When H in an interstitial position (H$_{i}$) in CdMoTeO$_6$ (P$\bar{4}$2$_1$m) is calculated with HSE, the (1+/0) thermodynamic transition level above the valence band edge is 2.93 eV and the donor ionization energy (1+/0) is 1.39 eV.
We ran r2SCAN with HSE06 band edges on Si on Al's site in GaAl2P3 (Cc) (site 4a at 0.5 0.08 0.5) and found that its (1+/0) thermodynamic transition level above the valence band edge is 2.24 eV and its donor ionization energy (1+/0) is 0.05 eV.
We ran HSE on a Sb antisite on the Al site (Sb$_{Al}$) in ordered AlSb$_{0.5}$As$_{0.5}$ (P$\bar{4}$m2) and found that its (2+/1+) thermodynamic transition level above the valence band edge is 0.61 eV, its (2+/1+) thermodynamic transition level below the conduction band edge is 0.77 eV, its (1+/0) thermodynamic transition level above the valence band edge is 1.02 eV and its donor ionization energy (1+/0) is 0.36 eV.
We ran r2SCAN with HSE06 band edges on a substitutional O impurity at the S site (O$_{S}$) in SrS$_3$ (P$\bar{4}$2$_1$m) (Wyckoff position 4e at (0.18, 0.68, 0.47)) (remark: further charges may be stable) and found that its (1+/0) thermodynamic transition level above the valence band edge is 0.69 eV and its donor ionization energy (1+/0) is 1.90 eV.
When interstitial I in Li2(OH)I (Pnma) is calculated with HSE, the (1+/0) thermodynamic transition level above the valence band edge is 1.73 eV, the donor ionization energy (1+/0) is 3.72 eV, the acceptor ionization energy (0/1−) is 1.96 eV and the (0/1−) thermodynamic transition level below the conduction band edge is 3.49 eV.
When a Mg self-interstitial (Mg$_{i}$) in Cs$_4$Mg$_3$H$_{10}$ (Cmce) is calculated with r2SCAN with HSE06 band edges (remark: further charges may be stable), the (2+/1+) thermodynamic transition level above the valence band edge is 2.61 eV, the (2+/1+) thermodynamic transition level below the conduction band edge is 1.66 eV, the (1+/0) thermodynamic transition level above the valence band edge is 3.05 eV and the donor ionization energy (1+/0) is 1.22 eV.
When a substitutional O impurity at the As site (O$_{As}$) in ordered InAs$_{0.75}$P$_{0.25}$ (Pmm2) (2g site at (0, 0.25, 0.75)) is calculated with r2SCAN+rVV10 with HSE06 band edges, the (1+/0) thermodynamic transition level above the valence band edge is 0.63 eV and the donor ionization energy (1+/0) is 0.00 eV.
We ran HSE on interstitial Li in beta-Mg2P2O7 (C2/m) (remark: further charges may be stable) and found that its (1+/0) thermodynamic transition level above the valence band edge is 6.29 eV and its donor ionization energy (1+/0) is 1.21 eV.
When a substitutional Sn impurity at the Ga site adjacent to a substitutional Zn impurity at the Ga site (Sn$_{Ga}$–Zn$_{Ga}$) in monoclinic Ga$_2$O$_3$ is calculated with PBE0, the (2+/1+) thermodynamic transition level above the valence band edge is 0.71 eV and the (1+/0) thermodynamic transition level above the valence band edge is 0.93 eV.
We ran r2SCAN with HSE06 band edges on interstitial H in Cu3P4S3Br3 (Pnma) and found that its (1+/0) thermodynamic transition level above the valence band edge is 0.75 eV, its donor ionization energy (1+/0) is 1.95 eV, its acceptor ionization energy (0/1−) is 1.62 eV and its (0/1−) thermodynamic transition level below the conduction band edge is 1.09 eV.
We ran r²SCAN on a substitutional C impurity at the Si site adjacent to O in an interstitial position (C$_{Si}$–O$_{i}$) in β-Si$_3$N$_4$ (P6$_3$/m) (remark: C_Si–O_i(0) can rearrange into a lower defect; C_Si–O_i can rearrange into a lower defect) and found that its (0/2−) thermodynamic transition level above the valence band edge is 1.94 eV.
When a F vacancy (V$_{F}$) in Ba$_2$Mg$_3$F$_{10}$ (C2/m) (4i site at (0.26, 0, 0.72)) is calculated with HSE, the (1+/0) thermodynamic transition level above the valence band edge is 7.39 eV, the donor ionization energy (1+/0) is 2.10 eV, the acceptor ionization energy (0/1−) is 8.31 eV and the (0/1−) thermodynamic transition level below the conduction band edge is 1.17 eV.